4:2:3 amorphous In-Ga-Zn oxide (In:Ga:Zn atomic ratio)
functional: r²SCAN
remark: a learned potential made the glass
⟨d(In–O)⟩: 2.174 Å
⟨d(Ga–O)⟩: 1.888 Å
⟨d(Zn–O)⟩: 2.007 Å
mean number of nearest neighbours around In: 5.42
mean number of nearest neighbours around Ga: 4.31
mean number of nearest neighbours around Zn: 4.18

solid In2(C2H6NO)2(Me)4 (C2H6NO has SMILES CN(C)[O-]), hypothetical molecular crystal isostructural with its gallium counterpart, space group P21/c, 2 formula units per primitive cell
functional: rev-vdW-DF2
remark: the real compound may be bridged, and far less volatile
In-O bond length (avg.): 2.146 Å
In-C bond length (avg.): 2.173 Å
In-N bond length (avg.): 2.324 Å
closest intermolecular O···H contact: 2.44 Å
shortest intermolecular hydrogen–hydrogen contact distance: 2.24 Å
closest intermolecular C···H contact: 2.96 Å

amorphous indium niobium oxide with In:Nb = 5:1
functional: r²SCAN
remark: a learned potential made the glass; not checked against measurements
⟨d(In–O)⟩: 2.183 Å
⟨d(Nb–O)⟩: 2.004 Å
mean number of nearest neighbours around In: 5.54
mean number of nearest neighbours around Nb: 5.77
mean number of nearest neighbours around O: 3.35

4:1:1 amorphous In-Ga-Zn oxide (In:Ga:Zn atomic ratio)
functional: r²SCAN
remark: a learned potential made the glass
⟨d(In–O)⟩: 2.181 Å
⟨d(Ga–O)⟩: 1.909 Å
⟨d(Zn–O)⟩: 2.029 Å
mean number of nearest neighbours around In: 5.53
mean number of nearest neighbours around Ga: 4.51
mean number of nearest neighbours around Zn: 4.32

solid In(CH2tBu)(acac)(Me) (CH2tBu has SMILES CC(C)(C)[CH2-]), crystal of discrete molecules packed in P21/c, 4 f.u. in the primitive cell
functional: rev-vdW-DF2
In-O bond length (avg.): 2.273 Å
In-C bond length (avg.): 2.171 Å
shortest intermolecular hydrogen–hydrogen contact distance: 2.01 Å
closest intermolecular C···H contact: 2.78 Å
shortest intermolecular oxygen–oxygen contact distance: 2.87 Å
closest intermolecular In···O contact: 2.60 Å

solid In(C9H11F6N2O)(Me)2 (C9H11F6N2O has SMILES CN(C)CCN=C(C=C([O-])C(F)(F)F)C(F)(F)F), molecular crystal, sp. gr. P21/c, Z_prim = 4, one ordered configuration of the disordered crystal
functional: rev-vdW-DF2
In-O bond length (avg.): 2.323 Å
In-N bond length (avg.): 2.404 Å
In-C bond length (avg.): 2.171 Å
closest intermolecular O···H contact: 2.45 Å
closest intermolecular F···H contact: 2.43 Å
closest intermolecular F···C contact: 3.04 Å

solid In(hfac)3, hypothetical molecular crystal isostructural with its chromium counterpart, space group P21/c, 4 formula units per primitive cell
functional: rev-vdW-DF2
In-O bond length (avg.): 2.158 Å
closest intermolecular F···C contact: 2.89 Å
shortest intermolecular fluorine–fluorine contact distance: 2.70 Å
closest intermolecular F···H contact: 2.56 Å
closest intermolecular In···F contact: 3.98 Å

3:1:2 amorphous In-W-Zn oxide (In:W:Zn atomic ratio)
functional: r²SCAN
remark: a learned potential made the glass; not checked against measurements
⟨d(In–O)⟩: 2.183 Å
⟨d(W–O)⟩: 1.921 Å
⟨d(Zn–O)⟩: 2.018 Å
mean number of nearest neighbours around In: 5.54
mean number of nearest neighbours around W: 5.58
mean number of nearest neighbours around Zn: 4.26